Compound	Case	Method	Remark	Result
interstitial H near the interfaces of the Si(001)/SiO<sub>2</sub>/HfO<sub>2</sub> stack	d = 1.4 Å into a-SiO<sub>2</sub> from interface #1, Si(001) (upper face)/SiO<sub>2</sub>, CN = 2 (to Si) for q = +1, CN = 1 (to Si) for q = -1	HSE06	one site in one model; its rebonding leaves an atom further out short of a bond; this method missed its lab check	a<sub>iso</sub> (29Si, atom with the most spin, q = 0) -257.2 MHz
hydrogen interstitial near the interface between monoclinic HfO<sub>2</sub>(001) and amorphous SiO<sub>2</sub>	within amorphous SiO<sub>2</sub>, 0.2 Å off interface 2, attached to 1 O in charge state q = +2, to 1 Hf and 1 Si in charge state q = -1	HSE06	one site in one model; its rebonding leaves an atom further out short of a bond; the H stays a proton, with its electrons on the stack's own atoms; this method missed its lab check	a<sub>iso</sub> (29Si, atom with the most spin, q = 0) -1347.7 MHz
an O vacancy with added 2 Cl near the interface of SiO2 on Si(001) (model 2)	0.8 Å into the Si from interface 1	HSE06	one site in one model; this method missed its lab check	a<sub>iso</sub> (29Si, atom with the most spin, q = -1) -507.6 MHz
interstitial H near the interface of Si4O5N2 on Si(001)	0.0 Å into the amorphous Si4O5N2 from interface 1, bonded to 1 Si at charge +1, bonded to 1 Si at charge -1	HSE06	one site in one model; its rebonding leaves an atom further out short of a bond; this method missed its lab check	a<sub>iso</sub> (29Si, atom with the most spin, q = 0) -253.4 MHz
a Si vacancy near the interface of SiO2 on Si0.75Ge0.25(110) strained to Si	8.7 Å into the Si0.75Ge0.25 from interface 1, at a site bonded to 4 Si	HSE06	one site in one model; this method missed its lab check	a<sub>iso</sub> (29Si, atom with the most spin, q = -1) -399.7 MHz
S on Si's site with added H near the interface of pseudomorphic Si0.75Ge0.25 on Si(001)	Si side of interface 1, d = 3.4 Å	HSE06	one site in one model; this method missed its lab check	a<sub>iso</sub> (29Si, atom with the most spin, q = 0) -65.9 MHz